Simulation summary

1. AgHfInSn in #47: DFT-PBEsol bulk modulus 101 GPa
2. AuGaTe2 in #1: PET-MAD-S 1.6 (machine-learned potential) bulk modulus 18 GPa
3. BeSTe2Zn2 in #186: PET-OMat-S+D3(BJ) (machine-learned potential) bulk modulus 58 GPa
4. Al2Nb3TiW2 in #107: PET-OMAD-S (machine-learned potential) bulk modulus 165 GPa